At the MACE-MPA-0 (machine-learned potential) level, Na₂TlPSe₄ (I4̄2m, no. 121) (remark: without LO-TO splitting) shows a highest phonon wavenumber at q = 0 (without LO–TO splitting) of 381 1/cm. According to DFT-PBEsol, AuSn (P6/mmm, no. 191) (in the unit cell of CuSn) (remark: without LO-TO splitting) has a highest phonon wavenumber at q = 0 (without LO–TO splitting) of 248 1/cm. At the PET-MAD-S 1.6 (machine-learned potential) level, In₄GaAs₄Sb (R3m, no. 160) shows a C44 of 21.80 GPa, a νH of 0.299, an empirically estimated Vickers hardness of 3.782 GPa, a longitudinal sound velocity vl (polycrystalline) of 3.970 km/s, an isotropic aggregate VS of 2.127 km/s and a Debye characteristic temperature from elastic data of 231.5 K. According to DFT (LDA), Ag₂TlBSe₄ (I4̄, no. 82) has a softest optical mode frequency at q = 0 (negative if unstable) of 21.67 1/cm. According to DFT-PBEsol, Al₂Ga₂PAs₂Sb (P1, no. 1) has a harmonic mean of the directional hole effective masses of 0.170 m0, a Hill-averaged shear modulus GH of 39.34 GPa, an E_Hill of 99.05 GPa, a maximum zone-centre vibrational frequency of the computational cell of 396.8 1/cm, an energy of mixing ΔE_mix (reference states: Ga₄PAs₂Sb and Al₄PAs₂Sb, both in space group I4̄) of 3.819 meV atom⁻¹ and a νH of 0.259. According to DFT-r2SCAN, CN (Pnnm, no. 58) (+1% equibiaxial strain in (010), other strain components zero) has a theoretical VBM–CBM gap of 4.02 eV. At the DFT-r2SCAN level, CrB₃ (R3̄m, no. 166) (in the unit cell of WB₃) (remark: doubtful: the average over energy may be far from the value at the Fermi level itself, and can even change the other way) shows a density of states N(E) averaged over approximately EF ± 0.2 eV of 0.421 states/eV per atom. According to DFT-PBEsol, sphalerite-type CdSe (ε_biax = -2% in the (110) plane) (remark: without LO-TO splitting) has a highest phonon wavenumber at q = 0 (without LO–TO splitting) of 173 1/cm. In experiments on unstrained CdSe (zincblende, F-43m), the zone-centre TO phonon is 169 cm⁻¹ (300 K). According to DFT-r2SCAN, Zr₄Ti₃VAs₄ (C2/m, no. 12) has an average distance between Ti and its 8 nearest neighbours of 2.671 Å and an average distance between V and its 8 nearest neighbours of 2.662 Å. According to PBEsol+SOC, SnGeSi₄ (P3m1, no. 156) (uniaxially strained by -1.6% along [0001]) has a density of states N(E) averaged over approximately EF ± 0.4 eV of 0.089 states/eV per atom. At the GAM level, Sn₄Se₃Te (R3̄m, no. 166) shows a softest optical mode frequency at q = 0 (negative if unstable) of -81.63 1/cm. According to SevenNet-l3i5 (machine-learned potential), MnBeZn2O4 (I-42m) has a Hill-averaged shear modulus GH of 48.34 GPa, an E_Hill of 129.4 GPa, a C11 of 184.3 GPa, a C12 of 118.6 GPa, a C13 of 115.9 GPa and a C33 of 145.5 GPa.